Computed values

When gaseous Si(NCO) (name: (isocyanato)silicon) is calculated with ωB97M-V without VV10//ωB97X-D3(BJ), the dipole moment is 1.33 D.

When gaseous Bi(OtBu)3 is calculated with PBE0-D3(BJ), the dipole moment is 2.48 D, the HOMO level is -7.02 eV, the computed energy difference between the LUMO and the HOMO is 6.40 eV, the ZPVE is 986.2 kJ mol⁻¹, the S° at T = 298 K is 650 J/(mol K) and the harmonic IR peak position of the most intense band is 968 cm^-1.

When an isolated pair of neutral As and Nb atoms (lowest electronic state found, positive if the Nb end is positive) is calculated with scalar-relativistic r2SCAN, the electric dipole moment μ(r = 2.2 Å) is 4.04 D.

When gaseous [Al(iBu)3]2 is calculated with PBE0-D3(BJ), the dipole moment is 0.79 D, the HOMO level is -6.75 eV, the computed energy difference between the LUMO and the HOMO is 6.45 eV, the ZPVE is 1919.2 kJ mol⁻¹, the S° at T = 298 K is 922 J/(mol K) and the harmonic IR peak position of the most intense band is 3111 cm^-1.

When gaseous W(CO)2(NH3) (name: amminedicarbonyltungsten) is calculated with ωB97M-V without VV10//ωB97X-D3(BJ), the dipole moment is 10.24 D.

We ran ωB97X-D3(BJ) on gaseous WH(SiH3O)F4 and found that its dipole moment is 4.38 D.

When gaseous Ta(NtBu)(OH)3 (name: (tert-butylimido)trihydroxotantalum) is calculated with ωB97M-V without VV10//ωB97X-D3(BJ), the dipole moment is 2.47 D.

We ran PBE0-D3(BJ) on gaseous GaH2(iBu) and found that its dipole moment is 0.98 D, its HOMO level is -7.46 eV, its computed energy difference between the LUMO and the HOMO is 6.14 eV, its ZPVE is 352.4 kJ mol⁻¹, its S° at T = 298 K is 363 J/(mol K) and its harmonic IR peak position of the most intense band is 1951 cm^-1.

When gaseous SiCl3(OtBu) is calculated with PBE0-D3(BJ), the dipole moment is 2.78 D, the HOMO level is -8.73 eV, the computed energy difference between the LUMO and the HOMO is 8.34 eV, the ZPVE is 347.8 kJ mol⁻¹, the S° at T = 298 K is 455 J/(mol K) and the harmonic IR peak position of the most intense band is 1117 cm^-1.

When gaseous Ta(tBu)F4 (name: (tert-butyl)tetrafluorotantalum) is calculated with ωB97M-V without VV10//ωB97X-D3(BJ), the dipole moment is 2.78 D.

When gaseous InMeCl2 is calculated with PBE0-D3(BJ), the dipole moment is 3.70 D, the HOMO level is -8.54 eV, the computed energy difference between the LUMO and the HOMO is 6.80 eV, the ZPVE is 99.1 kJ mol⁻¹, the S° at T = 298 K is 354 J/(mol K) and the harmonic IR peak position of the most intense band is 365 cm^-1.

When gaseous MgCp(hmds) (hmds: bis(trimethylsilyl)amido) is calculated with PBE0-D3(BJ), the dipole moment is 1.17 D, the HOMO level is -6.44 eV, the computed energy difference between the LUMO and the HOMO is 5.92 eV, the ZPVE is 819.1 kJ mol⁻¹, the S° at T = 298 K is 644 J/(mol K) and the harmonic IR peak position of the most intense band is 1034 cm^-1.